Calculated properties

Calculations on an H atom (neighbours Ga at 1.66 Å (which has 4 O), Ga at 1.83 Å (4 O); nearest O at 2.38 and 2.40 Å) at an O vacancy holding one H (charge -1; as H on metal; the missing O was bonded to 2 Ga and 1 Zn; nearest metals Ga at 1.4 Å, Zn at 1.9 Å, Ga at 2.3 Å, Ga at 3.0 Å and Zn at 3.4 Å) in InGaZnO4 with an amorphous structure with r²SCAN (remark: such values missed their lab check, which had only other elements; a learned potential made the glass; it may ionize in a larger cell; metals trap two of the electrons, and in HSE06 such forms are almost never as stable as charge +1) yield a quadrupole coupling C_Q of ²H of 0.050 MHz and a field-gradient asymmetry η of 0.72.